First-principles data

formula; space group; theory; remark; enthalpy of formation [eV/atom]; experiment
HfSi5Mo2Ru4; I4/mmm, #139; PET-OMAD-S (machine-learned potential); -; -0.60; -
ZrIn6; Fm-3m, #225; AM05; -; -0.12; -
RbSrMgIn; F-43m, #216; PET-OMat-S (machine-learned potential); -; 0.07; -
Ca2GeI6; R-3m, #166; rVV10; -; -1.57; -
K2BeGeTe4; I-4; r2SCAN; -; -0.67; -
CdInAlTe4; I-4, #82; SCAN; doubtful: it includes the strain energy of another functional's geometry; -0.47; -
LaGaF6; Fm-3m; PBEsol; -; -3.37; -
TiVMoPt; F-43m, #216; LDA; -; -0.48; -
ZrPd2Mg; P6_3/mmc, #194; r2SCAN+rVV10; -; -0.65; -
SiSSe; I212121; PET-MAD-S 1.6 (machine-learned potential); -; -0.63; -
YZrB4; P6/mmm, #191; PBEsol; -; -0.87; -
LaSrPdAg; Amm2, #38; PBEsol; -; -0.42; -
CaHfPt2Al; I-4m2, #119; HSE06; doubtful: it includes the strain energy of another functional's geometry; -1.03; -
In3GaAlN5; R3m, #160; r2SCAN; -; -0.40; -
AgZnGaAl2; I4mm, #107; PBEsol+D3; -; 0.09; -
β1-Cu3Al; Fm-3m, #225; r2SCAN; -; -0.18; Cu3Al (phase not stated): formation enthalpy -16.8 kcal/mol, or -0.182 eV/atom (298 K)
BaSrAu4Ag2Zn4; C2/m; HSE06; -; -0.40; -
ZrTiV10; C2/m, #12; MS1; doubtful: it includes the strain energy of another functional's geometry; 0.10; -
Ni10SiGe; P-1, #2; PBEsol; -; -0.26; -
AlPd2Ga; Cmcm, #63; r2SCAN+SOC; -; -0.72; -
GaB3As3Sb; P3m1, #156; HSE06; -; 0.08; -
RbKPdBr3Cl; Pm; PET-MAD-S 1.6 (machine-learned potential); -; -1.51; -
YInS3; Pnma, #62; r2SCAN+SOC; -; -1.56; -
Y4Cu2LiAgC2; I4/mmm; LDA; doubtful: it includes the strain energy of another functional's geometry; -0.13; -